At the AM05 level, a neutral Zr vacancy in Al₈NiZr₂ [P4/mmm] (33-atom cell) shows a density of states within about 0.4 eV of the Fermi energy of 0.356 states/eV per atom.
According to r2SCAN meta-GGA, a neutral N interstitial in Ta4CN [C2/m] (36-atom cell) has a density of states within about 0.4 eV of the Fermi energy of 0.345 states/eV per atom.
According to rMS-RPBEl, a neutral C-on-B antisite defect in RhYBC [P4/nmm] (32-atom cell) has a density of states within about 0.4 eV of the Fermi energy of 0.407 states/eV per atom.
At the vdW-DF-C09 level, Ir₂BaBAs [I4mm] shows a density of states within about 0.4 eV of the Fermi energy of 0.336 states/eV per atom.
According to r2SCAN+rVV10, a Pt substitutional on Ni (12-fold site) in ordered Ni₂Ge₀.₅Si₀.₅ [P4mm] (1 in 16) has a density of states within about 0.4 eV of the Fermi energy of 0.296 states/eV per atom.
According to r2SCAN meta-GGA, a neutral K vacancy in CoMgK₂H₆ [P3̄] (30-atom cell) has a density of states within about 0.4 eV of the Fermi energy of 0.229 states/eV per atom.
According to DFT (PBEsol), Fe₂Cu₂Ba₃O₅Se₂ [I4/mmm] (remark: not the ground state) has a density of states within about 0.4 eV of the Fermi energy of 0.393 states/eV per atom, a near-EF spin polarization of -22.03 % and a maximum local spin moment of 3.138 μ_B.
At the MS-PBEl level, AlAgPdPt [P4mm] shows a density of states within about 0.4 eV of the Fermi energy of 0.262 states/eV per atom.